Simulation summary

- hexagonal ZnMoN2 in P63mc: r²SCAN calculated smallest direct band-gap energy Eg,dir 1.52 eV
- CuZn2AlSe4 in Cm: HSE06 calculated smallest direct band-gap energy Eg,dir 1.72 eV
- sulfohalite (Na6(SO4)2ClF): HSE06 calculated smallest direct band-gap energy Eg,dir 6.72 eV
- orthorhombic Sr2Mn2O5 in Pbam: HSE06 calculated smallest direct band-gap energy Eg,dir 3.14 eV